RuCoSi2 (space group P21), (100) surface, 13.7 Å film
functional: DFT (PBEsol)
electronic density of states near the Fermi level (within about 0.2 eV): 0.518 states/eV per atom
spin polarization near EF: -9.88 %
largest local spin magnetic moment μ_spin: 0.575 μ_B

ReSTe (space group F4̄3m, cubic), (0 0 1)-oriented surface, film thickness 5.1 Å
functional: PET-MAD-S 1.6 (machine-learned potential)
surface energy σ: 0.64 J/m^2

Zn₂SSe (space group R3m, rhombohedral), (112̄0)-oriented surface, film thickness 3.9 Å
functional: PBE0@PBE
theoretical minimum direct band gap: 4.437 eV

Cd₅STe₄ (space group Cm, monoclinic), In substitutional on Cd (site 4 of 5), 1/15 substitution
functional: DFT (PBE)
remark: doubtful
energy of substitution: 0.73 eV

Ti₂SnO₆ (space group C222, orthorhombic)
functional: SevenNet-0 (machine-learned potential)
largest normal-mode wavenumber at the simulation cell's Brillouin-zone center: 929.8 cm⁻¹

HfZrSn₂S₈ (space group Pm, monoclinic), nanosheet, 2-layer slab
functional: PET-OMat-S+D3(BJ) (machine-learned potential)
cleavage energy Ecl: 0.37 J/m^2

beta-tin-type InSb (space group I4̄m2, tetragonal), (1 0 0)-oriented surface, film thickness 11.6 Å
functional: PW91
electronic density of states near the Fermi level (within about 0.2 eV): 0.394 states/eV per atom

Al₅GaN₆, film, in (101̄0) orientation,, ~9 Å thick ({11-20} of the parent hexagonal lattice)
functional: DFT (r2SCAN)
electron affinity χ: 2.65 eV

wurtzite MgTe (space group P6₃mc, hexagonal), (112̄0)-oriented surface, film thickness 20.5 Å
functional: DFT (PBEsol)
electron affinity χ: 3.38 eV

NiFe (space group P4mm, tetragonal), (1 1 0)-oriented surface, film thickness 7.1 Å
functional: RPBE
WF: 3.93 eV

ScGaAl₂O₆ (space group R3, rhombohedral), neutral Ga monovacancy, 40-site supercell
functional: DFT (LDA)
net spin magnetic moment per cell: 3 μ_B
largest local spin magnetic moment μ_spin: 0.333 μ_B

TiZrCN (space group R3m, rhombohedral), Si substitutional on C, 1/7 substitution
functional: DFT (r2SCAN)
cell parameter a: 3.217 Å
c-axis length: 15.66 Å
average of the 6 shortest interatomic distances from the doping site: 2.442 Å
ΔV/V (per-atom volumes): 4.048 %

Ca₂BiNbO₆ (space group Amm2, orthorhombic), W substitutional on Nb, 1/4 substitution
functional: DFT (r2SCAN)
remark: doubtful
energy of substitution: 3.09 eV

BAs (space group P-6m2), sheet, 1 layer
functional: rev-vdW-DF2
mean nearest-neighbour distance: 1.956 Å
vertical height h between the lowest and highest atoms: 0.000 Å
cell parameter a: 3.388 Å

Nb3B2 (space group P4/mbm), Ta substituting for Nb (6-fold site), 1 in 18
functional: AM05
electronic density of states near the Fermi level (within about 0.4 eV): 0.326 states/eV per atom

TiZrTe₄ (space group P2/m, monoclinic)
functional: rev-vdW-DF2
remark: doubtful: the k-mesh, or the interpolation on it, may be too coarse
electronic density of states near the Fermi level (within about 0.2 eV): 0.380 states/eV per atom